| Formula | Method | Result |
|---|---|---|
| Ir in place of one Ta atom 4.2 Å below the Si-terminated TaSi2(10-12) surface | rev-vdW-DF2 | z(Ir) − z(top atoms of clean surface) -4.21 Å; Ir offset from the lattice site 0.10 Å; shortest Ir–Si distance 2.57 Å; Ir Bader charge -1.10 e; max. host atom displacement 0.17 Å |
| Ir in place of one Ru atom 2.3 Å below the stepped Ru(10-15) surface | rev-vdW-DF2 | z(Ir) − z(top atoms of clean surface) -2.30 Å; Ir offset from the lattice site 0.01 Å; shortest Ir–Ru distance 2.57 Å; Ir Bader charge -0.29 e; max. host atom displacement 0.03 Å |